Ca$_{5}$N$_{3}$ (C2/c) was studied in r²SCAN+rVV10 (remark: the magnetic order is undecided), where its net magnetic moment μ equals 0.09 μ_B/atom.
Within DFT-r2SCAN, Ca$_{3}$La$_{3}$Cu$_{16}$Al$_{7}$ (R3m) is found to have a V/N of 16.8 Å^3/atom.
the (0001) Zr$_{3}$Ta$_{2}$N$_{6}$ surface (R$\bar{3}$m) was studied in DFT-r2SCAN, where its specific surface energy equals 0.06 J m-2.
Within DFT-r2SCAN, the (100) surface of HfW2N4 (Pnnm) is found to have a specific surface energy of 2.32 J m-2.
Na$_{19}$Ag$_{4}$CuGe$_{8}$Se$_{28}$ (P1) was studied in HSEsol, where its D$_{calc}$ equals 4.11 g/cc.
A neutral oxygen vacancy in monoclinic CsZn₄(BO₃)₃ (P2/c, no. 13) (μ_O at the O-rich limit) was studied in DFT-r2SCAN, where its defect formation energy equals 4.99 eV.
Sm$_{2}$Ru$_{2}$Sn (C2/c) was studied in DFT-r2SCAN, where its V/N equals 22.3 Å^3/atom.
Ca$_{2}$SnSe$_{3}$ (C2/c) was studied in DFT-r2SCAN, where its computed band gap equals 1.85 eV.
Ca$_{2}$Au$_{2}$O$_{7}$ (Fd$\bar{3}$m) was studied in DFT-r2SCAN, where its net magnetic moment μ equals 0.00 μ_B/atom.
ZnAl6As4Se4 (F-43m) was studied in G0W0@r²SCAN (with r²SCAN's spin-orbit coupling added), where its computed minimum direct band gap (G0W0+SOC) equals 2.47 eV and its computed G0W0+SOC direct–fundamental gap difference equals 0.00 eV.
Cu$_{2}$HfI$_{6}$ (P2$_{1}$/c) was studied in r²SCAN+rVV10, where its modulus of rigidity equals 8 GPa and its modulus of elasticity equals 19 GPa.
Within DFT-r2SCAN, Zr2(CN2)N2 (P-3m1) is found to have a modulus of rigidity of 32 GPa and a modulus of elasticity of 89 GPa.
Within DFT-HSE06, GaAl$_{4}$As$_{3}$P$_{2}$ (Cmc2$_{1}$) is found to have a computed minimum direct band gap of 2.53 eV, a D$_{calc}$ of 3.52 g/cc and a decomposition energy (negative if stable) of 16 meV per atom.
Within OFR2, BeZn$_{2}$ (P4/mmm) is found to have a ΔH$_{f}$ of 0.09 eV atom⁻¹.
Within DFT-r2SCAN, Ca2ScTaO6 (R3) is found to have a net magnetic moment μ of 0.00 μ_B/atom.
Within DFT-r2SCAN, Sn$_{5}$V$_{6}$O$_{24}$ (P1) is found to have a ΔH$_{f}$ of -2.19 eV atom⁻¹.
A Sb atom occupying a Te lattice site in Si$_{4}$Te$_{5}$Se$_{3}$ (I$\bar{4}$c2) was studied in r²SCAN, against HSE06's band edges, where its position of the defect's donor level below E$_{CBM}$ equals 1.90 eV, its deepest defect level measured from the nearest band edge equals 0.70 eV, its E$_{A}$ − E$_{V}$ equals 1.47 eV, its classical carrier capture barrier ΔE$_{b}$ equals 2.53 eV and its acceptor-related photoluminescence band maximum ħω_max equals 1.31 eV.
PuV$_{2}$O$_{7}$ (Pa$\bar{3}$) was studied in DFT-r2SCAN, where its ΔH$_{f}$ equals -2.81 eV atom⁻¹.
K4CaSi2Se2S4 (C2) was studied in DFT-r2SCAN, where its self-trapping energy for holes equals 0.38 eV and its self-trapped hole level depth equals 1.05 eV.
Li$_{6}$MgCd$_{3}$Sb$_{2}$O$_{12}$ (P2) was studied in DFT-r2SCAN, where its D$_{calc}$ equals 5.51 g/cc, its decomposition energy (negative if stable) equals 32 meV per atom and its E$_{coh}$ per atom equals 4.12 eV atom⁻¹.
the (001) W$_{2}$MoZn surface (P4/nmm) was studied in DFT-r2SCAN, where its WF equals 4.29 eV.
the (001) Fe$_{2}$Al$_{3}$Si$_{3}$ surface (P2$_{1}$/c) (no spin) was studied in DFT-r2SCAN, where its specific surface energy equals 1.77 J m-2.
Within r²SCAN+rVV10, Hg$_{4}$SiTe$_{6}$ (P2$_{1}$3) is found to have a V/N of 33.1 Å^3/atom.
Nd6ThSe8 (Fm-3m) was studied in DFT-r2SCAN, where its V/N equals 28.1 Å^3/atom.
A neutral Mn-site vacancy in Zn$_{2}$MnTe$_{3}$ (Cmc2$_{1}$) was studied in DFT-r2SCAN, where its total magnetic moment difference (cell with one vacancy minus perfect cell) equals 3.44 μ_B.
Within r²SCAN+rVV10, Ca$_{2}$NiO$_{3}$Br (P4/nmm) (remark: the magnetic order is undecided) is found to have a maximum local magnetic moment of 0.84 μ_B, a saturation magnetisation μ_0M_s of 0.11 T, a magnitude of the spin polarization at the Fermi level of 100 % and a lowest energy among non-FM spin configurations, referenced to FM of 0.0 meV per magnetic atom.
AgZn$_{2}$AlTe$_{4}$ (I$\bar{4}$2m) was studied in r²SCAN+rVV10, where its ΔH$_{f}$ equals -0.46 eV atom⁻¹.
Within r²SCAN+rVV10, Hf$_{2}$CO$_{2}$ (P$\bar{3}$m1) is found to have a V/N of 11.6 Å^3/atom.
wurtzite InN (P63mc) was studied in r²SCAN+rVV10, where its net magnetic moment μ equals 0.00 μ_B/atom.
Within r²SCAN+rVV10, the (111) YMgInS$_{4}$ surface (P4$_{1}$22) is found to have a specific surface energy of 0.75 J m-2.
MgIn$_{2}$SnN$_{4}$ (Pmn2$_{1}$) was studied in r²SCAN+rVV10, where its D$_{calc}$ equals 6.08 g/cc, its decomposition energy (negative if stable) equals 2 meV per atom and its E$_{coh}$ per atom equals 4.06 eV atom⁻¹.
Sr$_{2}$Pa$_{3}$Hf$_{5}$N$_{10}$ (C2/m) was studied in DFT-r2SCAN, where its net magnetic moment μ equals 0.00 μ_B/atom.